Computed values

crystal & symmetry & case & functional & remark & result & experimental value \\
\hline
La$_{6}$P$_{5}$S & No. 12 & - & r2SCAN & - & unit-cell parameter a 7.396 angstrom; unit-cell edge length b 12.81 angstrom; unit cell dimension c 7.398 angstrom; crystallographic density D$_{x}$ 5.127 g/cm^3; nearest-neighbor distance averaged over all atoms 3.004 angstrom; angle between the a and c axes of the conventional cell 109.5 ° & - \\
CrGa$_{2}$ScO$_{6}$ & No. 146 & - & PET-OMat-S (machine-learned potential) & - & compression modulus 181 GPa & - \\
Pb8S7Se & Cmmm & neutral Pb interstitial, 32-atom cell & r2SCAN & - & theoretical energy gap between occupied and unoccupied states 0.000 eV & - \\
AuTlI$_{6}$ & No. 12 & - & HSE06 & - & theoretical direct gap E$_{g}$,dir 2.195 eV & - \\
Zn$_{2}$Ni$_{3}$Hf & No. 164 & - & BLYP & - & D(E) averaged from about 0.4 eV below to about 0.4 eV above E$_{F}$ 0.607 states/eV per atom & - \\
Rb2Ga2As2O & C2/m & - & optB88-vdW & - & V/N 25.0 Å³/atom & - \\
Al$_{2}$CuNi & No. 123 & - & HSE06 & - & D(E) averaged from about 0.2 eV below to about 0.2 eV above E$_{F}$ 0.168 states/eV per atom; average band velocity magnitude at E$_{F}$ 12.74 10⁵ m/s & - \\
Zn$_{2}$Hg$_{3}$Cd$_{2}$Te$_{7}$ & No. 8 & tellurium-site selenium (site 3 of 7), 1 in 21 & HSE06 & doubtful: it includes the strain energy of another functional's geometry & energy of substitution -0.04 eV & - \\
HfAt$_{4}$ & No. 2 & neutral astatine vacancy defect (1-fold site), 30-atom cell & r2SCAN+D3(BJ)-ATM & - & net μ$_{spin}$ per cell 1 μB; largest local spin magnetic moment μ$_{spin}$ 0.323 μB & - \\
MgZrNi2 & Amm2 & (010) surface, 8.4 Å film & r2SCAN & - & nearest-neighbor distance averaged over all atoms 2.499 angstrom; film thickness measured between the outermost atomic centers 6.772 angstrom; smallest interatomic separation 2.388 angstrom & - \\
Mg2Al2Se5 & P-3m1 & sheet, 1 layer & evGW0@PBEsol & - & theoretical direct gap E$_{g}$,dir 3.264 eV & - \\
Al$_{3}$Co$_{2}$Mn & No. 123 & (110) face, 4.0 Å film & HSE06 & - & theoretical band gap E$_{g}$ 0.00 eV & - \\
RuCs$_{2}$O$_{2}$Cl$_{4}$ & No. 139 & (100) face, 14.5 Å film & r2SCAN+rVV10 & - & theoretical direct gap E$_{g}$,dir 1.332 eV & - \\
Ag$_{3}$Ca$_{4}$Ge & No. 166 & neutral calcium vacancy defect (8-fold site), 32-atom cell & HSE06 & - & D(E) averaged from about 0.4 eV below to about 0.4 eV above E$_{F}$ 0.362 states/eV per atom & - \\
KMnCl3 & P4/mbm & - & GW (G0W0 from HSE06) & not the ground state & theoretical band gap E$_{g}$ 5.16 eV & - \\
Ag$_{2}$Au$_{6}$Ca$_{3}$Sr & No. 22 & - & PET-OMat-S (machine-learned potential) & - & V/N 24.1 Å³/atom & - \\
InCuLa & No. 189 & (10-10) face, 6.4 Å film & r2SCAN & - & D(E) averaged from about 0.2 eV below to about 0.2 eV above E$_{F}$ 0.932 states/eV per atom & - \\
Pt4AgCu5 & - & (101) film, about 8 Å thick ({501} on the underlying tetragonal axes), with Co for the outermost Cu & HSE06 & - & theoretical band gap E$_{g}$ 0.00 eV & - \\
Ga$_{3}$In$_{3}$AsP$_{5}$ & No. 6 & - & PBEsol & - & compression modulus 66 GPa & - \\
PbMg$_{2}$F$_{6}$ & No. 162 & - & WC & - & theoretical largest gap near E$_{F}$ 5.153 eV; theoretical energy gap between occupied and unoccupied states 5.153 eV & - \\
AgGaSe2 & C2/m & - & PBEsol & - & unit-cell parameter a 6.533 angstrom; unit-cell edge length b 3.765 angstrom; unit cell dimension c 6.745 angstrom; crystallographic density D$_{x}$ 7.101 g/cm^3; nearest-neighbor distance averaged over all atoms 2.663 angstrom; mean interatomic distance between gallium and its 6 nearest neighbouring atoms 2.629 angstrom & AgGaSe2 (chalcopyrite, I-42d): density 5.84 g/cm³ (X-ray) \\
CoPt3 & Pm-3m & Na substituting for Pt, 1 in 24 & HISS & - & D(E) averaged from about 0.4 eV below to about 0.4 eV above E$_{F}$ 0.445 states/eV per atom; spin polarization near the Fermi level -6.34 %; net μ$_{spin}$ per cell 25.62 μB; largest local spin magnetic moment μ$_{spin}$ 2.538 μB & - \\
GaIn$_{2}$Ag$_{9}$ & No. 123 & neutral interstitial indium, 24-atom cell, from the pure elements & r2SCAN+SOC & doubtful: it includes the strain energy of another functional's geometry & formation energy 3.19 eV & - \\
CdCuAgSiS$_{4}$ & No. 82 & sulfur-site chlorine, 1 in 16 & PBEsol & - & theoretical largest gap near E$_{F}$ 0.778 eV; theoretical energy gap between occupied and unoccupied states 0.000 eV & - \\
TaNb5AsP5 & P1 & Te substituting for As, 1 in 4 & r2SCAN & - & unit-cell parameter a 3.361 angstrom; unit-cell edge length b 3.370 angstrom; unit cell dimension c 17.48 angstrom; mean dopant-site bond length (CN = 6) 2.696 angstrom; lattice volume change on a per-atom basis 0.930 % & - \\
NiC$_{2}$O$_{4}$ & No. 14 & neutral carbon vacancy defect, 28-atom cell & LDA & not the ground state & net μ$_{spin}$ per cell 8 μB; largest local spin magnetic moment μ$_{spin}$ 1.587 μB & - \\
CoYGe$_{2}$ & No. 63 & (100) face, 4.1 Å film & r2SCAN+rVV10 & - & theoretical band gap E$_{g}$ 0.00 eV & - \\
Ga$_{4}$Au$_{3}$AgO$_{8}$ & No. 166 & - & HSE06 & - & enthalpy of formation -1.23 eV/atom & - \\
Sc3Ru2Ir & P4/mmm & (110) surface, 9.0 Å film & r2SCAN-L & - & D(E) averaged from about 0.2 eV below to about 0.2 eV above E$_{F}$ 0.780 states/eV per atom & - \\
BiZr$_{2}$As & No. 194 & bismuth-site cadmium, 1 in 8 & r2SCAN & - & energy of substitution 1.84 eV & - \\
MnMg$_{2}$Se$_{3}$ & No. 8 & neutral selenium vacancy defect (next to 2 Mg and 2 Mn), 30-atom cell, from the pure elements & rMS-RPBEl & not the ground state; doubtful: it includes the strain energy of another functional's geometry & formation energy 3.68 eV & - \\
Pb$_{3}$MgS$_{4}$ & No. 166 & (11-20) face, 4.0 Å film & LDA & - & E$_{vac}$ − E$_{VBM}$ 5.31 eV & - \\